Computed values

We ran r2SCAN+rVV10 on Ru3BiSb5 (Pc, #7) and found that its bulk modulus B_0 is 126 GPa.

When Sc2O2Te (I4/mmm, #139) is calculated with r2SCAN meta-GGA, the bulk modulus B_0 is 98 GPa.

We ran r2SCAN+rVV10 on BaSiO3 (P212121, #19) and found that its bulk modulus B_0 is 64 GPa.

We ran r2SCAN meta-GGA on Zr20Sb12N3I (P-31m) and found that its bulk modulus B_0 is 111 GPa.